Calculated properties

At the r2SCAN+SOC + Boltzmann transport with a constant mean free path level, YMg2Cu9 [P63/mmc] (r2SCAN structure) (remark: the same calculation in r2SCAN missed its lab check; so anisotropic that a polycrystal's value can lie far from the mean) shows an ordinary weak-field Hall coefficient at 295 K (negative if electron-like) (field along a) of 2.31 ×10⁻¹⁰ m³/C, an ordinary weak-field Hall coefficient at 295 K (negative if electron-like) (field along c) of -2.22 ×10⁻¹⁰ m³/C and an ordinary weak-field Hall coefficient at 295 K (negative if electron-like) (averaged over directions) of 0.796 ×10⁻¹⁰ m³/C.